* triclinic Mn2Al13(011) surface (P-1), outermost layer Al, subsurface 2 Al: r2SCAN mean in-plane tensile surface stress -0.4 N/m
* triclinic Bi4O7(110) surface (P-1), outermost layer Bi, subsurface O: r2SCAN mean in-plane tensile surface stress 0.1 N/m
* alpha′-Ag3In(110) surface, outermost layer half a layer of AgIn, subsurface 2 Ag: r2SCAN mean in-plane tensile surface stress 1.0 N/m
* orthorhombic ZrMoSi(100) surface (Pnma), outermost layer Si, subsurface Mo: r2SCAN mean in-plane tensile surface stress 2.2 N/m
* orthorhombic YNiSn(001) surface (Pnma), outermost layer Y, subsurface NiSn: r2SCAN mean in-plane tensile surface stress 2.0 N/m
* triclinic KLi3PbO4(010) surface (P-1), outermost layer K, subsurface O: r2SCAN mean in-plane tensile surface stress 0.8 N/m
* orthorhombic MgPd5(131) surface (Cmmm), outermost layer MgPd5, subsurface MgPd5: r2SCAN mean in-plane tensile surface stress 1.9 N/m
* cubic TbAl2(100) surface (Fd-3m), outermost layer half a layer of Al, subsurface Tb: r2SCAN mean in-plane tensile surface stress 1.7 N/m
* orthorhombic Cu2MnSiSe4(010) surface (Pmn21), outermost layer 2 Se, subsurface 2 Cu: r2SCAN mean in-plane tensile surface stress 0.3 N/m
* hexagonal TbZnSn(10-10) surface (P63/mmc), outermost layer half a layer of Tb, subsurface ZnSn: r2SCAN mean in-plane tensile surface stress 1.2 N/m
* orthorhombic NiCu(010) surface (Pmmn), outermost layer NiCu, subsurface NiCu: r2SCAN mean in-plane tensile surface stress 2.2 N/m
* orthorhombic ScO(010) surface (Pmmn), outermost layer half a layer of ScO, subsurface O: r2SCAN mean in-plane tensile surface stress -0.3 N/m
* tetragonal LaFe2P2(101) surface (I4/mmm), outermost layer P, subsurface Fe: r2SCAN mean in-plane tensile surface stress -0.1 N/m
* D022 HfGa3 (I4/mmm), (101) surface, ending in half a plane of Ga over Ga and Hf: r2SCAN mean in-plane tensile surface stress 1.8 N/m
* Ca2FePtO6 (P21/c), (010) surface, ending in 2 O over Ca: r2SCAN mean in-plane tensile surface stress 0.1 N/m
* hexagonal V5Ge3(0001) surface (P63/mcm), outermost layer half a layer of V, subsurface V3Ge3: r2SCAN mean in-plane tensile surface stress 2.5 N/m
* Sc6GeTe3Se2 (C2/m), (131) surface, ending in Sc over Sc4GeTe3Se2: r2SCAN mean in-plane tensile surface stress 1.7 N/m
* monoclinic Mg2C3(001) surface (C2/m), outermost layer Mg, subsurface C: r2SCAN mean in-plane tensile surface stress 1.6 N/m
* orthorhombic Ba2SrSnO(121) surface (Imma), outermost layer BaSr, subsurface Ba2Sn2O2: r2SCAN+rVV10 mean in-plane tensile surface stress 0.7 N/m
* tetragonal K2PdCl4(100) surface (P4/mmm), outermost layer half a layer of K, subsurface 2 Cl: r2SCAN+rVV10 mean in-plane tensile surface stress -0.1 N/m
* triclinic C3H8Cl5N2NaO2Os(001) surface (P-1), outermost layer H, subsurface C, H, half a layer of C, half a layer of H, half a layer of C, N, N and H: r2SCAN+rVV10 mean in-plane tensile surface stress 0.0 N/m
* monoclinic Tb2Mo3Si4(001) surface (P21/c), outermost layer half a layer of Mo, subsurface Tb: r2SCAN mean in-plane tensile surface stress 2.2 N/m
* monoclinic Sr2Pt2In(11-1) surface (C2/c), outermost layer In, subsurface Sr: r2SCAN mean in-plane tensile surface stress 0.9 N/m
* Heusler DyPd2Sn(100) surface, outermost layer half a layer of Pd, subsurface DySn: r2SCAN mean in-plane tensile surface stress 1.5 N/m